GaN, K_Ga, charge 0, spin 1, about Cs symmetry, nucleus: K with 5 N at 2.35 to 3.05 Å, part of the defect, 2.35 Å from the atom with the most spin; HSE06 (remark: the isotropic part lacks core polarization); potassium-39 hyperfine principal value, smallest by magnitude 9.85 MHz; ³⁹K hyperfine tensor eigenvalue middle in magnitude 15.1 MHz; largest-magnitude principal value of the ³⁹K hyperfine tensor 20.9 MHz